Computed values

Within r2SCAN ΔSCF, Zn on In's site next to interstitial H in bixbyite In2O3 [Ia-3] (charge 0, on the In site with 6 O at 2.13 to 2.23 Å, atom: In with 6 O at 2.12 to 2.50 Å, 3.4 Å from the defect) (remark: such values missed their lab check, which had only other elements) is found to have an In 3d core-level shift relative to the same site in the perfect crystal of 0.24 eV, an In 3d core-level binding energy shift relative to the average over In sites in the perfect crystal of 0.25 eV, an In 3d BE shift due to initial-state effects, relative to the same lattice site in the pristine bulk of 0.23 eV and a final-state contribution to the In 3d core-level shift relative to the same site in the perfect crystal of 0.01 eV.